DFT results

- a shorted capacitor of wurtzite GaN (0001) between WSi2(110) electrodes, 8 cation planes thick, tetragonal WSi2 strained to fit the film, abrupt single-domain model: RPBE on r2SCAN+rVV10 geometries (remark: not checked against measurements; the electrode is strained by up to 6.1%; an electrode reconstructed) out-of-plane electric field in the film (negative if it opposes the polarization) 4.7 MV/cm
- shorted FeCAP made of (111)-oriented Pca21 Hf0.5Zr0.5O2 and Ru(0001) electrodes, 6 cation planes thick, ordered alloy, hcp Ru strained to fit the film, abrupt single-domain model, polarization counted from cubic fluorite, with 1/2 F added for each outermost cation at its top interface, polarized away from the top interface: RPBE on r2SCAN+rVV10 geometries (remark: not checked against measurements) out-of-plane electric field in the film (negative if it opposes the polarization) 1.8 MV/cm
- short-circuited Ni(110)/wurtzite AlN(0001)/Ni(110) capacitor, 8 cation planes thick, fcc Ni strained to fit the film, abrupt single-domain model: LDA on r2SCAN+rVV10 geometries (remark: not checked against measurements) out-of-plane electric field in the film (negative if it opposes the polarization) -3.1 MV/cm
- polar o-phase (Pca21) Hf0.5Zr0.5O2 (001) layer between two grounded Si-terminated CoSi2 (001) contacts, 8 cation planes thick, ordered alloy, fluorite-type CoSi2 strained to fit the film, abrupt single-domain model, polarization counted from cubic fluorite, with 1 O removed for each outermost cation at its top interface, polarized away from the top interface: TASK on r2SCAN+rVV10 geometries (remark: not checked against measurements; the electrode is strained by up to 5.1%) out-of-plane electric field in the film (negative if it opposes the polarization) 0.1 MV/cm
- shorted parallel-plate capacitor made of (0001)-oriented WZ ZnO and (101)-oriented, oxygen-terminated RuO2 electrodes, 8 cation planes thick, rutile RuO2 strained to fit the film, abrupt single-domain model: RPBE on r2SCAN+rVV10 geometries (remark: not checked against measurements; carriers spilled into the film in r2SCAN+rVV10, so barriers and fields reflect a pinned band edge, not the interface) out-of-plane electric field in the film (negative if it opposes the polarization) -6.3 MV/cm
- a shorted capacitor of wurtzite Ga0.67Sc0.33N (0001) between Ti(0001) electrodes, 8 cation planes thick, ordered alloy with zigzag chains of the rarer cation, hcp Ti strained to fit the film, single domain: PBEsol on r2SCAN+rVV10 geometries (remark: not checked against measurements; an electrode reconstructed; an interface reacted) out-of-plane electric field in the film (negative if it opposes the polarization) 2.9 MV/cm
- shorted FeCAP made of (001)-oriented Pca21 Hf0.5Zr0.5O2 and Ir(111) electrodes, 8 cation planes thick, ordered alloy, fcc Ir strained to fit the film, abrupt single-domain model, polarization counted from cubic fluorite: TASK on r2SCAN+rVV10 geometries (remark: not checked against measurements; the electrode is strained by up to 6.7%) out-of-plane electric field in the film (negative if it opposes the polarization) 0.8 MV/cm
- wurtzite GaN(0001) sandwiched between short-circuited W-terminated WN(0001) electrodes, 8 cation planes thick, NiAs-type WN strained to fit the film, single domain: r2SCAN+rVV10 (remark: not checked against measurements; an interface reacted; carriers spilled into the film in r2SCAN+rVV10, so barriers and fields reflect a pinned band edge, not the interface) out-of-plane electric field in the film (negative if it opposes the polarization) 3.6 MV/cm